Within r2SCAN, a neutral bismuth monovacancy (site 1 of 3) in Y4SbBi3 (No. 13) (supercell size: 32 atoms) is found to have an average outward movement of the atoms coordinating the defect site of 0.032 Å and a largest displacement of a host atom of 0.039 Å.
Within r2SCAN, a neutral Pt vacancy (next to 6 Mg, 2 Mn and 4 Pt) in Mg5MnPt6 (Immm) (24-atom cell) is found to have an average outward movement of the atoms coordinating the defect site of -0.021 Å and a largest displacement of a host atom of 0.096 Å.
Within r2SCAN+rVV10, neutral tantalum on the molybdenum site in TaMoS3Se (No. 164) (supercell size: 36 atoms) is found to have an average outward movement of the atoms coordinating the defect site of 0.025 Å and a largest displacement of a host atom of 0.030 Å.
Within r2SCAN, a neutral Se-on-Sn antisite (site 3 of 3) in CdSn5Se6 (C2/m) (36-atom cell) is found to have an average outward movement of the atoms coordinating the defect site of 0.204 Å and a largest displacement of a host atom of 1.017 Å.
A neutral Si vacancy (next to 1 Ge and 3 Sn) in Si2GeSn (P-3m1) (32-atom cell) was studied in r2SCAN, where its average outward movement of the atoms coordinating the defect site equals -0.171 Å and its largest displacement of a host atom equals 0.178 Å.
Within r2SCAN, neutral platinum on the silver site in PtAu4Ag (No. 65) (supercell size: 36 atoms) is found to have an average outward movement of the atoms coordinating the defect site of -0.014 Å and a largest displacement of a host atom of 0.035 Å.
A neutral silicon monovacancy (site 2 of 5) in GeSi5 (No. 9) (supercell size: 72 atoms) was studied in r2SCAN, where its average outward movement of the atoms coordinating the defect site equals -0.147 Å and its largest displacement of a host atom equals 0.220 Å.
A neutral barium monovacancy (next to 4 Ba and 4 Ca) in Ba9SrCa2 (No. 123) (supercell size: 24 atoms) was studied in r2SCAN, where its average outward movement of the atoms coordinating the defect site equals -0.200 Å and its largest displacement of a host atom equals 0.259 Å.
A neutral selenium monovacancy in CsCuSe (No. 63) (supercell size: 36 atoms) was studied in r2SCAN, where its average outward movement of the atoms coordinating the defect site equals -0.090 Å and its largest displacement of a host atom equals 0.138 Å.
A neutral Ga vacancy in TiPdNiGa (F-43m) (32-atom cell) was studied in r2SCAN, where its average outward movement of the atoms coordinating the defect site equals -0.088 Å and its largest displacement of a host atom equals 0.159 Å.
Within r2SCAN, a neutral Co vacancy (site 4 of 4) in TiWCo8Al2 (P3m1) (36-atom cell) is found to have an average outward movement of the atoms coordinating the defect site of -0.058 Å and a largest displacement of a host atom of 0.305 Å.
Within r2SCAN, neutral niobium on the tantalum site in ordered Ta0.25Nb1.75N (No. 156) (supercell size: 48 atoms) is found to have an average outward movement of the atoms coordinating the defect site of 0.036 Å and a largest displacement of a host atom of 0.037 Å.
A neutral In-on-Se antisite in CdIn2SeTe3 (P1) (35-atom cell) was studied in r2SCAN, where its average outward movement of the atoms coordinating the defect site equals 0.132 Å and its largest displacement of a host atom equals 0.387 Å.
Within r2SCAN, neutral tellurium on the lead site (site 2 of 3) in MgPb3Se2Te2 (No. 160) (supercell size: 32 atoms) is found to have an average outward movement of the atoms coordinating the defect site of -0.006 Å and a largest displacement of a host atom of 0.425 Å.
Within r2SCAN, a neutral Nb vacancy in NbWGe2Si2 (P4mm) (24-atom cell) is found to have an average outward movement of the atoms coordinating the defect site of -0.034 Å and a largest displacement of a host atom of 0.110 Å.
A neutral Mg vacancy (next to 12 Mg, 1 Ni and 1 Sr) in SrMg11Ni (C2/m) (52-atom cell) was studied in r2SCAN, where its average outward movement of the atoms coordinating the defect site equals -0.167 Å and its largest displacement of a host atom equals 2.393 Å.